First-principles data

compound & space group & system & method & remark & conduction band minimum below the vacuum level [eV] \\
\hline
SrScCuTe3 & P21/m & (010) surface, 4.2 Å film & HSEsol & - & 3.10 \\
GaAlAsSb(11-20) slab & R3m & 6.3 Å film & LDA & - & 4.90 \\
GeSSe & - & sheet & r²SCAN+D3(BJ) & doubtful & 3.90 \\
AuPS2 & - & neutral S-on-P antisite in a sheet, 32-atom cell & N12-SX & - & 5.29 \\
InGaS2 & C2/c & (001) surface, 11.9 Å film & HISS & - & 3.57 \\
BeZn3S4(100) slab & I-42m & 10.5 Å film & vdW-DF2 & - & 5.49 \\
HfZrS2Te2 & Cm & sheet, 2 layers & r²SCAN+D3(BJ)-ATM+SOC & - & 4.99 \\
SiS & Cmc21 & sheet, 4 layers & r²SCAN+D3(BJ) & doubtful: the cells may differ in a second way, such as a distortion that only some of them made, so their differences needn't come from the stated change & 4.69 \\
WMoSSe3 & P2_1/m & sheet, 2 layers & rVV10 & - & 3.91 \\
Sb6S2Se2Te5 & C2/m & sheet, 1 layer & HSE06+D3(BJ) & doubtful: this k-mesh is coarse for a metal & 4.33 \\
Ba2ZnNAs & P21/m & (010) surface, 8.3 Å film & PBEsol & - & 2.15 \\
PtS2Cl2 & C2/m & sheet, 2 layers & r²SCAN+rVV10 & - & 6.18 \\